Simulation summary

Q: What does MACE-MPA-0 (machine-learned potential) give for a neutral O interstitial in Si in I41/amd (under +1% of biaxial strain in the (001) plane, 32-atom cell, from the pure elements)?
A: The defect formation enthalpy ΔHf is -2.45 eV.

Q: What does PET-OMAD-S (machine-learned potential) give for a neutral C interstitial in W3Mo in Cmmm (36-atom cell, W-rich)?
A: The defect formation enthalpy ΔHf is 1.51 eV.